Simulation summary

## monoclinic Hg3SbI3 [Pm]
hybrid DFT (HSE06) results
volume: 42.1 Å³/atom